Calculated properties

When Hf3RhNi2Al3 in P-62m is calculated with HSE06, the theoretical E_gap is 0.00 eV.
When MoRaF6 in R-3m, #166 (+2% (11-20) biaxial strain, out-of-plane dimension fixed) is calculated with r2SCAN, the total magnetic moment per atom is 0.25 μB per atom.